First-principles data

According to r²SCAN, F2GeO4V2 in Pnma (+2% biaxial strain parallel to (100), zero out-of-plane strain) has a calculated band gap of 0.62 eV.

At the PBE0@PBE level, Na3As-type trirubidium antimonide shows a calculated band gap of 1.28 eV. In experiments on Rb3Sb (cubic), the band gap is 1.0 eV (p-type photocathode).

At the HSE06@PBE level, GeO6Si2 in C222 (-0.5% axial strain in the [100] direction) shows a calculated band gap of 6.68 eV.

According to HSEsol, monoclinic AlNbO4 in C2/m (-3% biaxial strain in the (001) plane) has a calculated band gap of 5.14 eV.

At the HSE06@PBE level, HfGeO4 in I41/a (+2.25% uniaxial strain along [110]) shows a calculated band gap of 5.78 eV.

At the GGA-PBEsol level, AgCo2Cu in P2/m (biaxial ε∥ = +2.25%, (001) plane) shows a calculated band gap of 0.00 eV.

At the HSEsol level, GdIr2KS6 in P4/mmm shows a calculated band gap of 0.00 eV.

At the GGA-PBE level, Li2TiO3 (lithium metatitanate) in C2/c shows a calculated band gap of 2.47 eV.

According to r²SCAN, fluorite cadmium difluoride in Fm-3m (biaxial ε∥ = -1%, (111) plane) has a calculated band gap of 3.46 eV. Experimentally, unstrained CdF2 (Fm-3m) has a band gap of 8.0 eV (approximate).

According to HSE06@PBE, O9Pb3SnZr2 in Cmmm has a calculated band gap of 3.72 eV.

According to HSE06@PBE, Na4BN2Cl in P4/mmm has a calculated band gap of 2.04 eV.

At the r2SCAN+D4 level, Ga2InN2Sb in Imm2 (biaxial ε∥ = +2%, (001) plane) shows a calculated band gap of 0.00 eV.

According to revPBE, AlAs4Ga3 in P3m1 has a calculated band gap of 0.36 eV. Experiment gives Ga0.75Al0.25As (alloy, F-43m) a band gap of 1.81 eV (film, 300 K, direct, reflectivity).

According to HSE, a nanosheet of GeSb2Te4 (GST-124) (uniaxial strain of +1% parallel to the shortest primitive vector) (remark: doubtful: the step to a band edge, which was taken from another method's bands, may not hold here) has a calculated band gap of 0.46 eV.

At the HSE06@PBE level, AlGa5N6 in P31m (biaxial ε∥ = +3%, (0001) plane) shows a calculated band gap of 3.12 eV.

At the PBE+SOC level, rock-salt thallium monobromide in Fm-3m shows a calculated band gap of 2.09 eV. Experimentally, TlBr (CsCl type, Pm-3m) has a band gap of 2.68 eV (indirect).